We ran r2SCAN+rVV10 on wurtzite Al₀.₇₅Sc₀.₂₅N in which Be replaces 4.17% of the cations and O replaces 4.17% of the anions (cell and ions relaxed to zero stress, one Al₃₄Sc₁₂Be₂N₄₆O₂ SQS cell, single ferroelectric domain) and found that its clamped-ion e33 is -0.49 C/m², its e33^int is 2.80 C/m² and its clamped-ion elastic constant C33 is 385 GPa.

We ran r2SCAN+rVV10 on polar orthorhombic (Pca21) Hf0.5Zr0.5O2 with Zn on 3.12% of the cation sites and compensating vacancies on 1.56% of the O sites ((001) film at +2% biaxial strain, one quasi-random Zr16Hf15ZnO63 cell, single domain, axis 1 the long one and 3 along the polarization as counted from fluorite) and found that its clamped-ion e33 is 0.56 C/m², its e33^int is -2.51 C/m² and its clamped-ion elastic constant C33 is 413 GPa.

When wurtzite GaN with 12.5% Zn and 4.17% Mo on the cation sublattice (cell and ions relaxed to zero stress, one Ga₄₀Zn₆Mo₂N₄₈ SQS cell, single ferroelectric domain) is calculated with r2SCAN+rVV10, the clamped-ion e33 is -0.89 C/m², the e33^int is 1.71 C/m² and the clamped-ion elastic constant C33 is 440 GPa.

We ran r2SCAN+rVV10 on polar orthorhombic (Pca21) HfO2 with Nd on 18.8% of the cation sites and compensating vacancies on 4.69% of the O sites (stress-free, one quasi-random Hf26Nd6O61 cell, single domain, axis 1 the long one and 3 along the polarization as counted from fluorite) (remark: the polar phase is strongly distorted) and found that its clamped-ion e33 is 0.40 C/m², its e33^int is -1.21 C/m² and its clamped-ion elastic constant C33 is 414 GPa.

We ran r2SCAN+rVV10 on wurtzite-type AlN with indium substituted on 8.33% of the cation sites ((0001) monodomain film, in-plane biaxial strain -2%, a single quasi-random Al₄₄In₄N₄₈ configuration) and found that its clamped-ion e33 is -0.57 C/m², its e33^int is 1.69 C/m² and its clamped-ion elastic constant C33 is 504 GPa.

When wurtzite-type GaN with gadolinium substituted on 8.33% of the cation sites ((0001) monodomain film, in-plane biaxial strain -1%, a single quasi-random Ga₄₄Gd₄N₄₈ configuration) is calculated with r2SCAN+rVV10, the clamped-ion e33 is -0.93 C/m², the e33^int is 1.80 C/m² and the clamped-ion elastic constant C33 is 437 GPa.

When hexagonal wurtzite Al₀.₇₅Sc₀.₂₅N having Zn on 12.5% of its cation sites and compensating vacancies on 4.17% of its N sites (cell and ions relaxed to zero stress, one Al₃₀Sc₁₂Zn₆N₄₆ SQS cell, single ferroelectric domain) is calculated with r2SCAN+rVV10, the clamped-ion e33 is -0.46 C/m², the e33^int is 2.79 C/m² and the clamped-ion elastic constant C33 is 355 GPa.

We ran r2SCAN+rVV10 on polar orthorhombic (Pca21) ZrO2 with Mn on 9.38% of the cation sites and compensating vacancies on 4.69% of the O sites (stress-free, one quasi-random Zr29Mn3O61 cell, single domain, axis 1 the long one and 3 along the polarization as counted from fluorite) (remark: a more distorted form of the stress-free polar phase is lower) and found that its clamped-ion e33 is 0.53 C/m², its e33^int is -1.14 C/m² and its clamped-ion elastic constant C33 is 415 GPa.

We ran r2SCAN+rVV10 on Sr-doped polar orthorhombic Hf₀.₅Zr₀.₅O₂ (Pca2₁) with Sr on 9.38% of cation sites and charge-compensating vacancies on 4.69% of O sites (fully relaxed (zero stress), one Zr₁₅Hf₁₄Sr₃O₆₁ SQS realization, single ferroelectric domain, Voigt axes 1 ∥ long lattice vector and 3 ∥ P counted from fluorite) and found that its clamped-ion e33 is 0.47 C/m², its e33^int is -1.74 C/m² and its clamped-ion elastic constant C33 is 407 GPa.

We ran r2SCAN+rVV10 on Y-doped polar orthorhombic ZrO₂ (Pca2₁) with Y on 6.25% of cation sites and charge-compensating vacancies on 1.56% of O sites ((111)-oriented film, ε = -2% (biaxial), one Zr₃₀Y₂O₆₃ special quasirandom structure, monodomain, x1 along the long cell axis, x3 along P referenced to fluorite) and found that its clamped-ion e33 is 0.62 C/m², its e33^int is -2.67 C/m² and its clamped-ion elastic constant C33 is 438 GPa.

We ran r2SCAN+rVV10 on wurtzite GaN with 4.17% Mg and 4.17% Ti on the cation sublattice (cell and ions relaxed to zero stress, one Ga₄₄Mg₂Ti₂N₄₈ SQS cell, single ferroelectric domain) and found that its clamped-ion e33 is -0.89 C/m², its e33^int is 1.74 C/m² and its clamped-ion elastic constant C33 is 448 GPa.

We ran r2SCAN+rVV10 on AlN (wurtzite), Si content 12.5% of cation sites, compensating cation vacancies 4.17% of cation sites (cell and ions relaxed to zero stress, one Al₄₀Si₆N₄₈ SQS cell, single ferroelectric domain) and found that its clamped-ion e33 is -0.42 C/m², its e33^int is 1.92 C/m² and its clamped-ion elastic constant C33 is 486 GPa.

We ran r2SCAN+rVV10 on polar orthorhombic (Pca21) ZrO₂ ((101) layer strained biaxially by +3%, no domain walls, long axis as 1 and polarization direction as 3, fluorite taken as the nonpolar reference) (remark: functionals disagree widely) and found that its clamped-ion e33 is 0.61 C/m² and its e33^int is -3.10 C/m².

We ran r2SCAN+rVV10 on Zn₀.₆₇Mg₀.₃₃O (wurtzite), Y content 4.17% of cation sites, compensating cation vacancies 2.08% of cation sites (cell and ions relaxed to zero stress, one Zn₂₉Mg₁₆Y₂O₄₈ SQS cell, single ferroelectric domain) and found that its clamped-ion e33 is -0.42 C/m², its e33^int is 2.11 C/m² and its clamped-ion elastic constant C33 is 274 GPa.

We ran r2SCAN+rVV10 on wurtzite Al₀.₇₅Sc₀.₂₅N in which Hf replaces 4.17% of the cations and C replaces 4.17% of the anions (cell and ions relaxed to zero stress, one Al₃₄Sc₁₂Hf₂C₂N₄₆ SQS cell, single ferroelectric domain) and found that its clamped-ion e33 is -0.50 C/m², its e33^int is 3.03 C/m² and its clamped-ion elastic constant C33 is 373 GPa.

We ran r2SCAN+rVV10 on wurtzite-type AlN with scandium substituted on 50% of the cation sites ((0001) monodomain film, in-plane biaxial strain -2%, a single quasi-random Al₂₄Sc₂₄N₄₈ configuration) and found that its clamped-ion e33 is -0.56 C/m², its e33^int is 3.40 C/m² and its clamped-ion elastic constant C33 is 333 GPa.

We ran r2SCAN+rVV10 on Pca2_1 Hf₀.₅Zr₀.₅O₂:(La,Ga) with 3.12% La and 3.12% Ga on the cation sublattice and 1.56% charge-compensating V_O on the O sublattice (fully relaxed (zero stress), one Hf₁₅Zr₁₅LaGaO₆₃ SQS realization, single ferroelectric domain, Voigt axes 1 ∥ long lattice vector and 3 ∥ P counted from fluorite) and found that its clamped-ion e33 is 0.56 C/m², its e33^int is -2.25 C/m² and its clamped-ion elastic constant C33 is 420 GPa.

When polar orthorhombic (Pca21) Hf0.5Zr0.5O2 with Al on 6.25% of the cation sites, Y on 6.25% of the cation sites and compensating vacancies on 3.12% of the O sites (stress-free, one quasi-random Hf14Zr14Al2Y2O62 cell, single domain, axis 1 the long one and 3 along the polarization as counted from fluorite) is calculated with r2SCAN+rVV10, the clamped-ion e33 is 0.56 C/m², the e33^int is -2.40 C/m² and the clamped-ion elastic constant C33 is 434 GPa.

When Pca2_1 ZrO₂:(La,Ge) with 12.5% La and 6.25% Ge on the cation sublattice and 3.12% charge-compensating V_O on the O sublattice (fully relaxed (zero stress), one Zr₂₆La₄Ge₂O₆₂ SQS realization, single ferroelectric domain, Voigt axes 1 ∥ long lattice vector and 3 ∥ P counted from fluorite) is calculated with r2SCAN+rVV10 (remark: the polar phase is strongly distorted; a more distorted form of the stress-free polar phase is lower), the clamped-ion e33 is 0.46 C/m², the e33^int is -1.10 C/m² and the clamped-ion elastic constant C33 is 398 GPa.

When wurtzite GaN with 16.7% Mg and 16.7% Ti on the cation sublattice (cell and ions relaxed to zero stress, one Ga₃₂Mg₈Ti₈N₄₈ SQS cell, single ferroelectric domain) is calculated with r2SCAN+rVV10, the clamped-ion e33 is -0.89 C/m², the e33^int is 2.04 C/m² and the clamped-ion elastic constant C33 is 398 GPa.

When wurtzite-type GaN with lanthanum substituted on 8.33% of the cation sites ((0001) monodomain film, in-plane biaxial strain -2%, a single quasi-random Ga₄₄La₄N₄₈ configuration) is calculated with r2SCAN+rVV10, the clamped-ion e33 is -1.01 C/m², the e33^int is 1.67 C/m² and the clamped-ion elastic constant C33 is 440 GPa.

When Gd-doped polar orthorhombic HfO₂ (Pca2₁) with Gd on 6.25% of cation sites and charge-compensating vacancies on 1.56% of O sites ((111)-oriented film, ε = +3% (biaxial), one Hf₃₀Gd₂O₆₃ special quasirandom structure, monodomain, x1 along the long cell axis, x3 along P referenced to fluorite) is calculated with r2SCAN+rVV10 (remark: functionals disagree widely), the clamped-ion e33 is 0.52 C/m² and the e33^int is -2.71 C/m².

We ran r2SCAN+rVV10 on wurtzite AlN with 16.7% Mg and 16.7% Zr on the cation sublattice (cell and ions relaxed to zero stress, one Al₃₂Mg₈Zr₈N₄₈ SQS cell, single ferroelectric domain) and found that its clamped-ion e33 is -0.48 C/m², its e33^int is 2.84 C/m² and its clamped-ion elastic constant C33 is 388 GPa.

When Pca2_1 Hf₀.₅Zr₀.₅O₂:(Ga,Sc) with 6.25% Ga and 6.25% Sc on the cation sublattice and 3.12% charge-compensating V_O on the O sublattice (fully relaxed (zero stress), one Hf₁₄Zr₁₄Ga₂Sc₂O₆₂ SQS realization, single ferroelectric domain, Voigt axes 1 ∥ long lattice vector and 3 ∥ P counted from fluorite) is calculated with r2SCAN+rVV10 (remark: a more distorted form of the stress-free polar phase is lower), the clamped-ion e33 is 0.47 C/m², the e33^int is -2.21 C/m² and the clamped-ion elastic constant C33 is 432 GPa.